DFT results

With DFT (r2SCAN), we obtain for a Ga atom (bonded to 4 O; 2.62 Å from the defect) at interstitial H (charge -1; as a hydroxyl; nearest metals Ga at 2.4 Å, Ga at 2.5 Å, Ga at 2.6 Å, Ga at 2.8 Å and Zn at 3.0 Å) in Ga-Zn-O in the amorphous phase (Ga:Zn at. ratio 2:1) (remark: not checked against measurements; a learned potential made the glass; metals trap two of the electrons; includes a lasting rearrangement of the glass; without the cell's charged background, about 0.2 eV higher per unit of positive charge; with the core hole its sign may differ) an initial-state Ga 1s binding-energy shift (relative to its element's mean in the defect-free film) of 0.36 eV and an initial-state Ga 1s binding-energy shift (relative to the same atom without the defect) of 0.04 eV. With DFT (r2SCAN), we obtain for a Ga atom (bonded to 5 O; 3.34 Å from the defect) at an O vacancy holding one H (charge -1; as H on metal; the missing O was bonded to 1 In and 2 Ga; nearest metals In at 1.8 Å, Ga at 1.8 Å, Ga at 2.4 Å, Ga at 3.2 Å and Ga at 3.3 Å) in non-crystalline In–Ga–Zn oxide with [In]:[Ga]:[Zn] = 1:4:1 (remark: not checked against measurements; a learned potential made the glass; metals trap two of the electrons, and in HSE06 such forms are almost never as stable as charge +1; without the cell's charged background, about 0.2 eV higher per unit of positive charge; with the core hole its sign may differ) an initial-state Ga 1s binding-energy shift (relative to its element's mean in the defect-free film) of -0.48 eV and an initial-state Ga 1s binding-energy shift (relative to the same atom without the defect) of -0.01 eV. Calculations on a Ga atom (bonded to 5 O; 3.51 Å from the defect) at interstitial H (charge +1; as a hydroxyl; nearest metals Ga at 2.4 Å, Ga at 2.5 Å, Ga at 2.5 Å, Ga at 2.6 Å and Ga at 3.0 Å) in amorphous Ga2O3 with DFT (r2SCAN) (remark: not checked against measurements; a learned potential made the glass; without the cell's charged background, about 0.2 eV higher per unit of positive charge; with the core hole its sign may differ) yield an initial-state Ga 1s binding-energy shift (relative to its element's mean in the defect-free film) of 0.24 eV and an initial-state Ga 1s binding-energy shift (relative to the same atom without the defect) of 0.06 eV. Calculations on a Ga atom (bonded to 5 O; 3.98 Å from the defect) at an O vacancy (charge +2; the missing O was bonded to 2 Ga and 1 Zn; nearest metals Zn at 2.2 Å, Ga at 2.4 Å, Ga at 2.9 Å, Zn at 3.3 Å and Ga at 3.3 Å) in amorphous Ga-Zn oxide (Ga:Zn = 5:1) with DFT (r2SCAN) (remark: not checked against measurements; a learned potential made the glass; includes a lasting rearrangement of the glass; without the cell's charged background, about 0.2 eV higher per unit of positive charge; with the core hole its sign may differ) yield an initial-state Ga 1s binding-energy shift (relative to its element's mean in the defect-free film) of 0.08 eV and an initial-state Ga 1s binding-energy shift (relative to the same atom without the defect) of -0.08 eV.